{"formula": "Pbcn HfO2 (110) slab in vacuum (2 cation layers)", "case": "indexed on a 4.9 × 5.7 × 5.2 Å cell, bare", "xc": "one-shot HSE06 on r2SCAN+rVV10 orbitals and geometries", "remark": "not checked against measurements; the k-mesh can miss a band edge", "electron affinity (from the bulk band edge, mean of both faces) [eV]": 1.28}
{"formula": "a free-standing (-111) film of 5 cation layers cut from monoclinic (P21/c) Hf0.5Zr0.5O2", "case": "Hf and Zr in alternate planes, with 1 × (O added as a peroxide) on each face per 44 Å² cell", "xc": "one-shot HSE06 on r2SCAN+rVV10 orbitals and geometries", "remark": "not checked against measurements; the k-mesh can miss a band edge", "electron affinity (from the bulk band edge, face with the higher vacuum level) [eV]": 2.71, "electron affinity (from the bulk band edge, face with the lower vacuum level) [eV]": 2.68}